Simulation summary

According to DFT (PBE), Ba2InNbO6 in P4/mmm, No. 123 (biaxially strained by -1% in the (001) plane) (remark: doubtful: the gap is so narrow that the bands may be inverted) has a mean electron mass of 0.45 electron masses. At the PBEsol+D3 level, orthorhombic SiSe2 in Ibam, No. 72 (biaxially strained by +1.5% in the (001) plane) (remark: doubtful: it relaxed to a cell whose proportions differ from the given one's by over 8%) shows a mean electron mass of 0.51 electron masses. According to rev-vdW-DF2, NiN6H12O4 in C2/m, No. 12 (uniaxial [010] strain of +2.4%) (remark: doubtful) has a mean electron mass of 5.59 electron masses. According to DFT (LDA), Pb2SnTiO6 in P4/mmm, No. 123 (remark: doubtful) has a mean electron mass of 0.67 electron masses. At the DFT (PBEsol) level, ScAl2GaO6 in R3, No. 146 (under +2.25% shear between [1-100] and [0001]) shows a mean electron mass of 0.44 electron masses. According to DFT (PBEsol), WMoO6 in P4cc, No. 103 (remark: doubtful) has a mean electron mass of 0.25 electron masses. When unstrained WO3 (P21/c) is measured, the electron mass is 0.9 m_e (298 K, approximate value). According to DFT (r2SCAN), WO3 in Cmcm, No. 63 (uniaxial [100] strain of -2%) has a mean electron mass of 0.36 electron masses. At the DFT (PBEsol) level, MgZnO2 in P3m1, No. 156 (remark: doubtful: the differences between the cells may be largely numerical noise or rounding) shows a mean electron mass of 0.25 electron masses.